Computed values

Au6 Ga1 Zn5 [Cmmm] | r²SCAN | width of hyperbolic range 0.00 eV | mean interband ε2 from 800 to 2500 nm 22
Ca3Au8Si3 [C2/m] | r²SCAN | width of hyperbolic range 0.00 eV | mean interband ε2 from 800 to 2500 nm 39